1. MgSnFeF6 in C2: hybrid DFT (HSE06) (remark: doubtful) calculated largest Eg near the Fermi energy 3.721 eV
2. SnGe3Si10 in R3m, C_{Si} (site 7 of 10), 1 of 30 replaced: hybrid DFT (HSE06) DOS near EF (about ±0.4 eV) 0.064 states/eV per atom
3. Li3CuCl4 in R3m, O_{Cl} (site 4 of 4), 1 of 16 replaced: SevenNet-l3i5 (machine-learned potential) ΔE_sub 0.6 eV
4. CsRbCuAuCl6 in I-4m2: DFT (PBEsol) onset energy of strong light absorption (abs. coeff. 10/μm) 0.400 eV, refractive index at 589 nm 1.232, refractive index at 193 nm 2.125, k at 193 nm 0.356
5. Sr4Au5Ge3 in Cm: DFT (r2SCAN) DOS near EF (about ±0.4 eV) 0.295 states/eV per atom
6. Mg2Rh4SnGe in P4/mmm, neutral O_{i}, 32-atom supercell, referenced to the pure elements: DFT (r2SCAN) defect formation energy -0.3 eV
7. KBiSTe in R3m: hybrid DFT (HSE06) calculated largest Eg near the Fermi energy 2.009 eV, calculated gap between the highest occupied and lowest unoccupied levels 2.009 eV
8. Zr4VCN4 in I4mm: SevenNet-l3i5 (machine-learned potential) softest optical mode frequency at q = 0 (negative if unstable) -90.23 cm⁻¹
9. Na2Li2HfO4(001) slab in C2/m, film 18.4 angstroms in thickness: vdW-DF2 electron affinity (EA) 1.3 eV
10. Ti3Br5Cl in Cm: DFT (LDA) (remark: doubtful: it includes the strain energy of another functional's geometry) mixing energy relative to TiCl2 and TiBr2 in the R3m structure 3.554 meV/atom
11. GaAl2P2Sb(100) slab in I-4m2, film 10.0 angstroms in thickness: hybrid DFT (HSE06) electron affinity (EA) 4.3 eV
12. La2RuIrP2O2 in P-4m2, neutral N_{i}, 32-atom supercell: DFT (PBEsol) DOS near EF (about ±0.4 eV) 0.143 states/eV per atom
13. Mg3S2Se in Immm, P_{S}, 1 of 18 replaced: hybrid DFT (HSE06) (remark: doubtful) calculated largest Eg near the Fermi energy 1.878 eV
14. Ca2PdAu(110) slab in Fm-3m, film 10.0 angstroms in thickness: HISS+SOC (remark: doubtful: it includes the strain energy of another functional's geometry) E_surf 0.6 J/m²
15. CaRu4Sn6 in I-42m, Al_{Sn} (site 1 of 2), 1 of 18 replaced: DFT (r2SCAN) DOS near EF (about ±0.4 eV) 0.711 states/eV per atom
16. Nb2AlSb3 in P-4m2: DFT (PBEsol) DOS near EF (about ±0.4 eV) 0.287 states/eV per atom
17. Hf4AuGaN2(11-20) slab in P-6m2, film 4.8 angstroms in thickness: DFT (PBEsol) (remark: doubtful: the k-mesh, or the interpolation on it, may be too coarse) DOS near EF (about ±0.2 eV) 0.592 states/eV per atom
18. Ag7Cu2 in P-3m1, (10-10) surface, 9.8 Å film: EAM (force field) E_surf 1.0 J/m²
19. RuSn2 in I4/mcm, (100) surface, 9.5 Å film: hybrid DFT (HSE06) calculated energy band gap 0.0 eV
20. MoCu2Al6 in P-3m1, W_{Mo}, 1 of 4 replaced: SCAN (remark: doubtful: it includes the strain energy of another functional's geometry) ΔE_sub 0.8 eV
21. beta-SeO2 in Pmc2_1, As_{Se} (site 1 of 2), 1 of 8 replaced: r2SCAN+rVV10 cell parameter a 5.095 Å, unit-cell parameter b 4.461 Å, cell length c 7.356 Å, ⟨dNN⟩ (dopant site, 3-fold coordination) 1.759 Å, ΔV_atom/V_atom 0.011 %
22. CsCoF3(11-20) slab in P6_3/mmc, film 12.5 angstroms in thickness: hybrid DFT (HSE06) (remark: doubtful: the run may have ended in a false, metastable or unconverged electronic or spin state) valence band maximum below the vacuum level 5.8 eV
23. In3Ga2P2Sb3(11-20) slab in R3m, film 6.5 angstroms in thickness: DFT (LDA) (remark: doubtful: it includes the strain energy of another functional's geometry) E_surf 0.6 J/m²
24. Ge3Sn2C3 in Fmm2: DFT (r2SCAN) cell volume per atom 16 Å³ per atom